freestanding (011)-oriented Hf0.5Zr0.5O2 thin film 8 cation layers thick, cut from the ferroelectric orthorhombic Pca2_1 phase, polar axis c, Hf and Zr in alternate planes, at +3% biaxial strain, bare, faces named by its polarization as cut by r²SCAN+rVV10 (remark: not checked against measurements; the film left that phase as it relaxed, and what it became depends on the search) => effective co-ordination number of cation layer 7, counting inwards from the face with positive bound polarisation charge 6.1, effective co-ordination number of cation layer 8, counting inwards from the face with positive bound polarisation charge 5.3
amorphous phase of In-Ga-Zn-O with 1:1:4 cation stoichiometry, Zn atom (bonded to 4 O; 2.80 Å from the defect) at interstitial H (charge +1; as a hydroxyl; nearest metals Zn at 2.4 Å, Zn at 2.4 Å, Zn at 2.5 Å, Zn at 2.7 Å and Zn at 2.8 Å) by HSE06 on r²SCAN geometries (remark: such values missed their lab check; a learned potential made the glass) => ⁶⁷Zn quadrupole coupling C_Q (eQV_zz/h) 23.1 MHz
single Ga impurity on a subsurface Ni site 4.0 Å deep in ferromagnetic Ni(111) by BEEF-vdW on rescaled rev-vdW-DF2 geometries (remark: the same calculation in rev-vdW-DF2 missed its lab check on pure metals) => substitution energy of Ga for Ni (Ga referenced to gas-phase GaH3 minus 3/2 H2, Ni to ferromagnetic bulk Ni) -2.29 eV
substitutional Ag on the Ti site in amorphous Ti42Si8N50, sample mean, one value per site by r2SCAN meta-GGA (remark: not checked against measurements; a learned potential made the glass; some hops differ from the host atom's; sites were chosen for an easy hop of the host's atom) => energy gained on bringing a Ti vacancy from far away to a neighbouring site -0.13 eV
H2 adsorbed on Ru(0001) with a precoverage of 5.9 C2H5 nm⁻², supercell area of 1.02 nm² by rev-vdW-DF2 (remark: this method missed its lab check on clean surfaces; a stray imaginary mode, so a lower structure may lie near; an adsorbed state may be short-lived) => energy of adsorption (negative = exothermic) -0.07 eV
CaZn2 in #194, relaxed using the r2SCAN functional by LAK => average Fermi velocity 6.71 ×10⁵ m/s
the reaction NH2* + O* → NH* + OH* on Si-terminated TaSi2(10-12) by harmonic transition-state theory on r²SCAN+rVV10//rev-vdW-DF2 (remark: the same calculation in rev-vdW-DF2 missed its lab check on barriers; the surface itself rearranges; the barrier may be too low, as DFT didn't follow the whole path) => log10 of the forward rate coefficient in s⁻¹ per surface site at 200 °C, for unit coverages of the reactants 0.9, log10 of the forward rate coefficient in s⁻¹ per surface site at 300 °C, for unit coverages of the reactants 2.9, log10 of the forward rate coefficient in s⁻¹ per surface site at 400 °C, for unit coverages of the reactants 4.4, log10 k_b (s⁻¹ per site, unit coverages) at 300 °C 6.8
amorphous InGaZnO4, O atom (bonded to 2 In and 1 Zn; 3.93 Å from the defect) at interstitial H (charge -1; as a hydroxyl; nearest metals Zn at 2.5 Å, Zn at 2.5 Å, Ga at 2.7 Å, In at 2.9 Å and Ga at 3.0 Å) by HSE06 on r²SCAN geometries (remark: such values missed their lab check; a learned potential made the glass; it may ionize in a larger cell; metals trap two of the electrons, and in HSE06 such forms are almost never as stable as charge +1) => ¹⁷O NMR quadrupolar coupling parameter C_Q 5.16 MHz